DFT results

hcp ruthenium, (0001) surface plane, 4.3 Å slab / DFT-r2SCAN / DOS near EF (about ±0.2 eV): 1.258 states/eV per atom
La4 O9 Y2 [P-1, triclinic], V_{O}[0] (site 5 of 5), 30-site supercell / HSE06@PBE / theoretical width of the largest electronic gap close to EF: 3.688 eV / theoretical HOMO-LUMO gap: 1.502 eV